First-principles data

YPd2Cu2Ag [Imm2, #44] / r2SCAN / states at the Fermi level per eV per atom of its element (Y 4d): 0.40 / states at the Fermi level per eV per atom of its element (Pd 4d): 0.12 / states at the Fermi level per eV per atom of its element (Cu 3d): 0.073 / states at the Fermi level per eV per atom of its element (Ag 4d): 0.022